Calculations on Al5PAs4 [R-3m] with r2SCAN yield a density of 4.359 g/cm^3, an average nearest-neighbour interatomic distance of 2.593 Å, a cell length a of 3.676 Å, a unit-cell parameter c of 45.47 Å and an average distance from the Al site to its 6 nearest neighbors of 2.608 Å. Calculations on ZrTe2O6 [P-3m1] with r2SCAN+D3(BJ) yield a density of 4.837 g/cm^3, an average nearest-neighbour interatomic distance of 1.875 Å, a cell length a of 5.793 Å and an average distance from the Te site to its 3 nearest neighbors of 1.850 Å. Calculations on CrO6Pd2 [C2/m, no. 12] (magnetic moments reversed on every other (001) plane) with r2SCAN+rVV10 yield a density of 5.977 g/cm^3 and an average nearest-neighbour interatomic distance of 1.965 Å. With r2SCAN, we obtain for Ag2SSe2Zr [Cmc2_1, no. 36] a density of 5.390 g/cm^3, an average nearest-neighbour interatomic distance of 2.505 Å, a cell length a of 11.97 Å, a unit cell dimension b of 7.218 Å, a unit-cell parameter c of 7.086 Å and an average distance from the Zr site to its 4 nearest neighbors of 2.492 Å. Calculations on F2H18N2PdSn6 [C2/m, no. 12] (at p = 6 GPa) with r2SCAN+rVV10 yield a density of 4.782 g/cm^3, an average nearest-neighbour interatomic distance of 1.589 Å, a shortest bond length from Sn to its first coordination sphere of 1.694 Å, a maximum first-shell bond length around tin of 1.705 Å and a relative volume change of -28.91 %. With r2SCAN, we obtain for Al2AsIn3Sb4 [Imm2, no. 44] a density of 5.082 g/cm^3, an average nearest-neighbour interatomic distance of 2.708 Å, a cell length a of 4.450 Å, a unit cell dimension b of 4.468 Å, a unit-cell parameter c of 31.56 Å and an average distance from the Al site to its 4 nearest neighbors of 2.656 Å. With PBEsol, we obtain for Co2Ru2GeSi [P4mm] a density of 8.812 g/cm^3, an average nearest-neighbour interatomic distance of 2.346 Å, a cell length a of 3.696 Å, a unit-cell parameter c of 5.802 Å and an average distance from the Ru site to its 12 nearest neighbors of 2.574 Å. With PBEsol, we obtain for Li3Pt7 [C2/m, no. 12] a density of 16.48 g/cm^3, an average nearest-neighbour interatomic distance of 2.660 Å, a cell length a of 13.79 Å, a unit cell dimension b of 3.831 Å, a unit-cell parameter c of 5.388 Å and a cell angle beta (conventional cell) of 101.0 °.